Simulation summary

| Formula | Case | Functional | Remark | Result |
|---|---|---|---|---|
| amorphous indium gallium zinc oxide with an atomic ratio of In:Ga:Zn = 3:2:1 | Ga atom (neighbours O at 1.85, 1.86 and 1.86 Å; nearest metal In at 2.89 Å; 1.96 Å from the defect) with the most spin in its sphere at an O vacancy holding one H (charge 0; as H on metal; the missing O was bonded to 1 In, 2 Ga and 1 Zn; nearest metals In at 1.8 Å, Ga at 2.0 Å, Zn at 2.2 Å, Ga at 2.5 Å and Ga at 3.5 Å) | LAK on r2SCAN geometries | not checked against measurements; a learned potential made the glass; it may ionize in a larger cell; the isotropic part lacks core polarization; this form is never the stable one in HSE06 | isotropic ⁶⁹Ga hyperfine coupling 1294 MHz; principal ⁶⁹Ga hyperfine value (smallest in size) 1237 MHz; principal ⁶⁹Ga hyperfine value (middle in size) 1238 MHz; principal ⁶⁹Ga hyperfine value (largest in size) 1407 MHz |
| amorphous oxide of Ga and Zn in the atomic ratio 2:1 | Ga atom (neighbours O at 1.82, 1.82, 1.89 and 2.02 Å; nearest metal Zn at 2.84 Å; 4.64 Å from the defect) at an O vacancy holding one H (charge 0; as H on metal; the missing O was bonded to 2 Ga and 1 Zn; nearest metals Ga at 1.8 Å, Ga at 2.1 Å, Zn at 2.4 Å, Ga at 3.6 Å and Ga at 3.6 Å) | LAK on r2SCAN geometries | not checked against measurements; a learned potential made the glass; it may ionize in a larger cell; the isotropic part lacks core polarization; this form is never the stable one in HSE06 | isotropic ⁶⁹Ga hyperfine coupling 194 MHz; principal ⁶⁹Ga hyperfine value (smallest in size) 190 MHz; principal ⁶⁹Ga hyperfine value (middle in size) 190 MHz; principal ⁶⁹Ga hyperfine value (largest in size) 201 MHz |
| amorphous oxide of Ga and Zn in the atomic ratio 5:1 | Ga atom (neighbours O at 1.83, 1.84 and 1.85 Å; H at 1.86 Å; nearest metal Ga at 2.92 Å; 1.81 Å from the defect) at an O vacancy holding one H (charge 0; as H on metal; the missing O was bonded to 3 Ga; nearest metals Ga at 1.8 Å, Ga at 1.9 Å, Ga at 2.3 Å, Ga at 2.9 Å and Ga at 3.3 Å) | HSE06 on r2SCAN geometries | not checked against measurements; a learned potential made the glass; this method's Ga and In couplings were 30 to 70% too small in two measured radicals; the isotropic part lacks core polarization; this form is never the stable one in HSE06 | isotropic ⁶⁹Ga hyperfine coupling 604 MHz; principal ⁶⁹Ga hyperfine value (smallest in size) 561 MHz; principal ⁶⁹Ga hyperfine value (middle in size) 564 MHz; principal ⁶⁹Ga hyperfine value (largest in size) 687 MHz |
| amorphous In-Ga-Zn oxide (In:Ga:Zn = 5:1:6) | metal with the most spin at an O vacancy (charge +1) | DFT-r2SCAN | not checked against measurements; a learned potential made the glass; this method's Ga and In couplings were 30 to 70% too small in two measured radicals; the isotropic part lacks core polarization; such forms are almost never the stable ones; most sites may ionize in a larger cell | isotropic ⁶⁹Ga hyperfine coupling (mean over 5 sites where that is Ga) 1237 MHz; isotropic ⁶⁹Ga hyperfine coupling (lowest of 5 sites where that is Ga) 574 MHz; isotropic ⁶⁹Ga hyperfine coupling (highest of 5 sites where that is Ga) 2294 MHz; scatter (1σ) of the isotropic ⁶⁹Ga hyperfine coupling (over 5 sites where that is Ga) 684 MHz |
| amorphous oxide of Ga and Zn in the atomic ratio 1:1 | Ga atom (neighbours O at 1.83, 1.85, 1.89 and 1.92 Å; nearest metal Zn at 2.93 Å; 4.14 Å from the defect) at an O vacancy (charge +1; the missing O was bonded to 1 Ga and 2 Zn; nearest metals Zn at 1.7 Å, Ga at 1.9 Å, Zn at 2.1 Å, Ga at 3.1 Å and Ga at 3.4 Å) | LAK on r2SCAN geometries | not checked against measurements; a learned potential made the glass; the isotropic part lacks core polarization; this form is never the stable one in HSE06 | isotropic ⁶⁹Ga hyperfine coupling 47.1 MHz; principal ⁶⁹Ga hyperfine value (smallest in size) 44.5 MHz; principal ⁶⁹Ga hyperfine value (middle in size) 44.8 MHz; principal ⁶⁹Ga hyperfine value (largest in size) 52.0 MHz |
| amorphous oxide of In and Ga in the atomic ratio 1:1 | Ga atom (neighbours O at 1.83, 1.84 and 1.89 Å; nearest metal Ga at 3.02 Å; 1.77 Å from the defect) with the most spin in its sphere at an O vacancy (charge +1; the missing O was bonded to 3 Ga; nearest metals Ga at 1.8 Å, Ga at 2.5 Å, Ga at 2.7 Å, In at 3.0 Å and Ga at 3.3 Å) | DFT-r2SCAN | not checked against measurements; a learned potential made the glass; it may ionize in a larger cell; this method's Ga and In couplings were 30 to 70% too small in two measured radicals; the isotropic part lacks core polarization; this form is never the stable one in HSE06 | isotropic ⁶⁹Ga hyperfine coupling 2186 MHz; principal ⁶⁹Ga hyperfine value (smallest in size) 2123 MHz; principal ⁶⁹Ga hyperfine value (middle in size) 2124 MHz; principal ⁶⁹Ga hyperfine value (largest in size) 2311 MHz |
| amorphous Ga-Zn oxide (Ga:Zn = 1:5) | Ga atom (neighbours O at 1.84, 1.85 and 1.89 Å; nearest metal Zn at 2.93 Å; 1.84 Å from the defect) with the most spin in its sphere at an O vacancy (charge +1; the missing O was bonded to 1 Ga and 2 Zn; nearest metals Ga at 1.8 Å, Zn at 2.0 Å, Zn at 2.7 Å, Zn at 2.8 Å and Zn at 2.8 Å) | LAK on r2SCAN geometries | not checked against measurements; a learned potential made the glass; the isotropic part lacks core polarization; this form is never the stable one in HSE06 | isotropic ⁶⁹Ga hyperfine coupling 1892 MHz; principal ⁶⁹Ga hyperfine value (smallest in size) 1822 MHz; principal ⁶⁹Ga hyperfine value (middle in size) 1824 MHz; principal ⁶⁹Ga hyperfine value (largest in size) 2031 MHz |
| amorphous indium gallium zinc oxide with an atomic ratio of In:Ga:Zn = 1:2:1 | Ga atom (neighbours O at 1.80, 1.90, 1.92, 2.02 and 2.20 Å; H at 2.19 Å; nearest metal In at 2.99 Å; 2.19 Å from the defect) at interstitial H (charge 0; as H on metal; nearest metals Zn at 1.8 Å, Ga at 2.2 Å, In at 3.2 Å, In at 3.3 Å and Ga at 3.3 Å) | DFT-r2SCAN | a learned potential made the glass; the structure isn't a minimum in HSE06; this method's Ga and In couplings were 30 to 70% too small in two measured radicals; the isotropic part lacks core polarization; this form is never the stable one in HSE06 | isotropic ⁶⁹Ga hyperfine coupling -107 MHz; principal ⁶⁹Ga hyperfine value (smallest in size) -98.0 MHz; principal ⁶⁹Ga hyperfine value (middle in size) -109 MHz; principal ⁶⁹Ga hyperfine value (largest in size) -113 MHz |
| amorphous oxide of In and Ga in the atomic ratio 1:5 | Ga atom (neighbours O at 1.84, 1.88 and 1.89 Å; H at 1.58 Å; nearest metal Ga at 2.77 Å; 1.58 Å from the defect) at an O vacancy holding one H (charge 0; as H on metal; the missing O was bonded to 1 In and 2 Ga; nearest metals Ga at 1.8 Å, Ga at 2.0 Å, In at 2.1 Å, Ga at 3.6 Å and Ga at 3.6 Å) | DFT-r2SCAN | not checked against measurements; a learned potential made the glass; it may ionize in a larger cell; this method's Ga and In couplings were 30 to 70% too small in two measured radicals; the isotropic part lacks core polarization; this form is never the stable one in HSE06 | isotropic ⁶⁹Ga hyperfine coupling 143 MHz; principal ⁶⁹Ga hyperfine value (smallest in size) 134 MHz; principal ⁶⁹Ga hyperfine value (middle in size) 135 MHz; principal ⁶⁹Ga hyperfine value (largest in size) 161 MHz |
| amorphous oxide of Ga and Zn in the atomic ratio 1:2 | Ga atom (neighbours O at 1.82, 1.83, 1.87 and 1.87 Å; nearest metal Zn at 2.95 Å; 4.27 Å from the defect) at an O vacancy (charge +1; the missing O was bonded to 1 Ga and 3 Zn; nearest metals Ga at 1.7 Å, Zn at 1.8 Å, Zn at 2.6 Å, Zn at 2.6 Å and Zn at 3.5 Å) | DFT-r2SCAN | not checked against measurements; a learned potential made the glass; this method's Ga and In couplings were 30 to 70% too small in two measured radicals; the isotropic part lacks core polarization; this form is never the stable one in HSE06 | isotropic ⁶⁹Ga hyperfine coupling 49.4 MHz; principal ⁶⁹Ga hyperfine value (smallest in size) 46.9 MHz; principal ⁶⁹Ga hyperfine value (middle in size) 47.5 MHz; principal ⁶⁹Ga hyperfine value (largest in size) 53.9 MHz |
| amorphous In-Ga-Zn oxide (In:Ga:Zn = 2:3:1) | Ga atom (neighbours O at 1.81, 1.84 and 1.91 Å; nearest metal Ga at 3.04 Å; 1.77 Å from the defect) with the most spin in its sphere at an O vacancy (charge +1; the missing O was bonded to 1 In and 2 Ga; nearest metals Ga at 1.8 Å, Ga at 2.0 Å, In at 2.3 Å, Ga at 3.4 Å and Zn at 3.6 Å) | DFT-r2SCAN | not checked against measurements; a learned potential made the glass; this method's Ga and In couplings were 30 to 70% too small in two measured radicals; the isotropic part lacks core polarization; this form is never the stable one in HSE06 | isotropic ⁶⁹Ga hyperfine coupling 1926 MHz; principal ⁶⁹Ga hyperfine value (smallest in size) 1861 MHz; principal ⁶⁹Ga hyperfine value (middle in size) 1864 MHz; principal ⁶⁹Ga hyperfine value (largest in size) 2052 MHz |
| amorphous indium gallium zinc oxide with an atomic ratio of In:Ga:Zn = 2:1:3 | Ga atom (neighbours O at 1.82, 1.83 and 1.91 Å; nearest metal Ga at 2.81 Å; 2.03 Å from the defect) with the most spin in its sphere at an O vacancy (charge +1; the missing O was bonded to 1 In, 1 Ga and 1 Zn; nearest metals Ga at 2.0 Å, Zn at 2.2 Å, In at 2.3 Å, In at 2.9 Å and Zn at 3.2 Å) | LAK on r2SCAN geometries | not checked against measurements; a learned potential made the glass; the isotropic part lacks core polarization; this form is never the stable one in HSE06 | isotropic ⁶⁹Ga hyperfine coupling 1649 MHz; principal ⁶⁹Ga hyperfine value (smallest in size) 1580 MHz; principal ⁶⁹Ga hyperfine value (middle in size) 1583 MHz; principal ⁶⁹Ga hyperfine value (largest in size) 1784 MHz |
| amorphous indium gallium zinc oxide with an atomic ratio of In:Ga:Zn = 1:1:2 | Ga atom (neighbours O at 1.82, 1.83 and 1.84 Å; nearest metal Zn at 2.82 Å; 1.81 Å from the defect) with the most spin in its sphere at an O vacancy holding one H (charge 0; as H on metal; the missing O was bonded to 1 Ga and 3 Zn; nearest metals Zn at 1.8 Å, Ga at 1.8 Å, Zn at 2.9 Å, Zn at 3.4 Å and Zn at 3.4 Å) | DFT-r2SCAN | not checked against measurements; a learned potential made the glass; this method's Ga and In couplings were 30 to 70% too small in two measured radicals; the isotropic part lacks core polarization; this form is never the stable one in HSE06 | isotropic ⁶⁹Ga hyperfine coupling 914 MHz; principal ⁶⁹Ga hyperfine value (smallest in size) 855 MHz; principal ⁶⁹Ga hyperfine value (middle in size) 859 MHz; principal ⁶⁹Ga hyperfine value (largest in size) 1028 MHz |
| low-density a-InGaZnO$_{4}$ (ρ = 4.75 g/cm³) | Ga atom (neighbours O at 1.81, 1.82 and 1.84 Å; nearest metal In at 3.03 Å; 2.0 Å from the defect) at an O vacancy (charge +1; the missing O was bonded to 2 In and 1 Ga; nearest metals In at 1.8 Å, Ga at 2.0 Å, Zn at 3.0 Å, In at 3.1 Å and Ga at 3.4 Å) | DFT-r2SCAN | not checked against measurements; a learned potential made the glass; this method's Ga and In couplings were 30 to 70% too small in two measured radicals; the isotropic part lacks core polarization; this form is never the stable one in HSE06 | isotropic ⁶⁹Ga hyperfine coupling 734 MHz; principal ⁶⁹Ga hyperfine value (smallest in size) 681 MHz; principal ⁶⁹Ga hyperfine value (middle in size) 682 MHz; principal ⁶⁹Ga hyperfine value (largest in size) 839 MHz |
| amorphous indium gallium zinc oxide with an atomic ratio of In:Ga:Zn = 4:2:3 | Ga atom (neighbours O at 1.83, 1.88, 1.89 and 2.28 Å; nearest metal Zn at 2.83 Å; 1.8 Å from the defect) at an O vacancy (charge +1; the missing O was bonded to 1 In and 2 Ga; nearest metals Ga at 1.8 Å, In at 1.9 Å, Ga at 2.9 Å, In at 3.0 Å and Zn at 3.3 Å) | LAK on r2SCAN geometries | not checked against measurements; a learned potential made the glass; the isotropic part lacks core polarization; this form is never the stable one in HSE06 | isotropic ⁶⁹Ga hyperfine coupling 627 MHz; principal ⁶⁹Ga hyperfine value (smallest in size) 577 MHz; principal ⁶⁹Ga hyperfine value (middle in size) 580 MHz; principal ⁶⁹Ga hyperfine value (largest in size) 723 MHz |
| amorphous indium gallium zinc oxide with an atomic ratio of In:Ga:Zn = 1:3:2 | Ga atom (neighbours O at 1.82, 1.89, 1.89 and 1.91 Å; nearest metal Zn at 2.76 Å; 2.76 Å from the defect) at interstitial H (charge 0; as H on metal; nearest metals Zn at 1.7 Å, Ga at 2.8 Å, Ga at 2.8 Å, Zn at 3.0 Å and Zn at 3.1 Å) | HSE06 on r2SCAN geometries | a learned potential made the glass; the structure isn't a minimum in HSE06; this method's Ga and In couplings were 30 to 70% too small in two measured radicals; the isotropic part lacks core polarization; this form is never the stable one in HSE06 | isotropic ⁶⁹Ga hyperfine coupling -16.6 MHz; principal ⁶⁹Ga hyperfine value (smallest in size) -16.2 MHz; principal ⁶⁹Ga hyperfine value (middle in size) -16.6 MHz; principal ⁶⁹Ga hyperfine value (largest in size) -16.9 MHz |